Ba3FeO5 [No. 62] was studied in r2SCAN+U, where its largest atomic magnetic moment equals 3.01 μ_B, its saturation magnetisation μ_0M_s equals 0.00 T and its magnetic energy difference ΔE = E_other − EFM (lowest-energy other order) equals -3 meV per magnetic atom.
Sr2Pb2CuFeO6 [No. 30] was studied in r2SCAN+U, where its net spin moment equals 0.00 Bohr magnetons per atom.